CH3NC(CH2)NCH/Ru(10-11); r²SCAN+rVV10//rev-vdW-DF2 (remark: the same calculation in rev-vdW-DF2 missed its lab check); formation energy E_f with respect to gaseous CH4, NH3 and H2: 3.77 eV
gaseous SiF(OH)3, name: fluorotrihydroxysilane; B2GP-PLYP-D3(BJ)//ωB97X-D3(BJ) (remark: not checked against measurements); IE_v: 12.39 eV; AIE: 11.46 eV